rev-vdW-DF2 gives neutral rhodium on the platinum site (4-fold site) in Ca2 Pt3 Rh1 Sn4 in P-4m2, #115 (30-atom cell, from the pure elements) (remark: doubtful: it includes the strain energy of another functional's geometry) a formation energy of 0.06 eV. MACE-MPA-0 (machine-learned potential) gives a neutral oxygen self-interstitial in Hf1 O8 Sn1 Zn4 in P2/m, #10 (28-atom cell, from the pure elements) a formation energy of 1.30 eV. r2SCAN meta-GGA predicts that neutral silicon on the zinc site in Al2 La1 Si1 Zn1 in I4mm, #107 (25-atom cell, from the pure elements) has a formation energy of 0.25 eV. vdW-DF-cx predicts that a neutral C interstitial in Au5Ag in P4/mmm (24-atom cell, Ag-rich) (remark: doubtful: it includes the strain energy of another functional's geometry) has a formation energy of 4.21 eV. MACE-MPA-0 (machine-learned potential) predicts that a neutral oxygen interstitial defect in ordered Ga0.4Al0.6P in I-4m2, #119 (50-atom cell, from the pure elements) has a formation energy of -2.01 eV. TM predicts that a neutral Ga-on-Ag antisite in Ag6InGa8 in R-3 (30-atom cell, from the pure elements) (remark: doubtful: it includes the strain energy of another functional's geometry) has a formation energy of 0.18 eV. r2SCAN meta-GGA gives neutral scandium on the bismuth site in Bi1 O3 Sc1 in P-1, #2 (30-atom cell, from the pure elements) (remark: doubtful: the cells may differ in a second way, such as a distortion that only some of them made, so their differences needn't come from the stated change) a formation energy of -5.63 eV. PBEsol+D3 predicts that a neutral Li interstitial in AlBr4 in P-1 (30-atom cell, from the pure elements) (remark: doubtful: it includes the strain energy of another functional's geometry) has a formation energy of -1.80 eV. MACE-MPA-0 (machine-learned potential) predicts that a neutral Ta-on-Ni antisite in TaNi in P4/mmm (32-atom cell, Ni-rich) has a formation energy of 1.51 eV. vdW-DF-C09 gives a neutral tin vacancy in Ag3 Co2 Cu1 Sn2 in R-3m, #166 (32-atom cell, from the pure elements) (remark: doubtful: it includes the strain energy of another functional's geometry) a formation energy of 2.57 eV. DFT (PBEsol) predicts that a neutral palladium vacancy in Ag5 Pd1 Sn2 in P3m1, #156 (32-atom cell, from the pure elements) has a formation energy of 1.10 eV. PET-OMat-S (machine-learned potential) predicts that neutral antimony on the cobalt site in Co1 Mn2 Sb1 in F-43m, #216 (32-atom cell, from the pure elements) has a formation energy of 3.79 eV.